First-principles data

compound & space group & method & result \\
\hline
RuPt & P4/nmm & PET-OMAD-S (machine-learned potential) & elastic modulus C$_{44}$ 124.2 GPa; Poisson's ratio (Voigt–Reuss–Hill average) 0.298; longitudinal wave velocity of the polycrystalline aggregate 5.174 km s⁻¹; transverse wave speed c$_{T}$ in a polycrystalline solid 2.775 km s⁻¹; Debye temperature from elastic constants 381.3 K \\
Al$_{4}$P$_{2}$AsSb & I$\bar{4}$, tetragonal & GFN1-xTB (tight binding) & elastic modulus C$_{44}$ 43.71 GPa; Poisson's ratio (Voigt–Reuss–Hill average) 0.307; Vickers hardness (empirical model) 4.751 GPa; longitudinal wave velocity of the polycrystalline aggregate 5.734 km s⁻¹; transverse wave speed c$_{T}$ in a polycrystalline solid 3.024 km s⁻¹; Debye temperature from elastic constants 358.6 K \\
Rh2CuGa & Fm-3m & DFT-r2SCAN & elastic modulus C$_{44}$ 119.8 GPa; Poisson's ratio (Voigt–Reuss–Hill average) 0.328; longitudinal wave velocity of the polycrystalline aggregate 5.511 km s⁻¹; transverse wave speed c$_{T}$ in a polycrystalline solid 2.791 km s⁻¹; Debye temperature from elastic constants 395.0 K \\
MgTiAu$_{2}$Si$_{2}$ & P$\bar{6}$m2, hexagonal & MACE-MPA-0 (machine-learned potential) & elastic modulus C$_{44}$ 46.64 GPa; Poisson's ratio (Voigt–Reuss–Hill average) 0.316; longitudinal wave velocity of the polycrystalline aggregate 4.265 km s⁻¹; transverse wave speed c$_{T}$ in a polycrystalline solid 2.210 km s⁻¹; Debye temperature from elastic constants 287.0 K \\
YGa$_{2}$Ge$_{2}$ & P$\bar{3}$m1, trigonal & MACE-MPA-0 (machine-learned potential) & elastic modulus C$_{44}$ 32.29 GPa; Poisson's ratio (Voigt–Reuss–Hill average) 0.335; longitudinal wave velocity of the polycrystalline aggregate 3.909 km s⁻¹; transverse wave speed c$_{T}$ in a polycrystalline solid 1.947 km s⁻¹; Debye temperature from elastic constants 234.2 K \\
BaZnSi$_{3}$ & I4mm, tetragonal & MACE-MPA-0 (machine-learned potential) & elastic modulus C$_{44}$ 31.84 GPa; Poisson's ratio (Voigt–Reuss–Hill average) 0.325; longitudinal wave velocity of the polycrystalline aggregate 4.439 km s⁻¹; transverse wave speed c$_{T}$ in a polycrystalline solid 2.261 km s⁻¹; Debye temperature from elastic constants 273.8 K \\
KAuTe$_{2}$ & P4/mbm, tetragonal & PET-OMat-S (machine-learned potential) & elastic modulus C$_{44}$ 6.05 GPa; Poisson's ratio (Voigt–Reuss–Hill average) 0.260; longitudinal wave velocity of the polycrystalline aggregate 2.053 km s⁻¹; transverse wave speed c$_{T}$ in a polycrystalline solid 1.170 km s⁻¹; Debye temperature from elastic constants 118.3 K \\
Al4PAs3 & P-4m2 & GFN1-xTB (tight binding) & elastic modulus C$_{44}$ 40.25 GPa; Poisson's ratio (Voigt–Reuss–Hill average) 0.309; Vickers hardness (empirical model) 4.554 GPa; longitudinal wave velocity of the polycrystalline aggregate 5.580 km s⁻¹; transverse wave speed c$_{T}$ in a polycrystalline solid 2.934 km s⁻¹; Debye temperature from elastic constants 351.0 K \\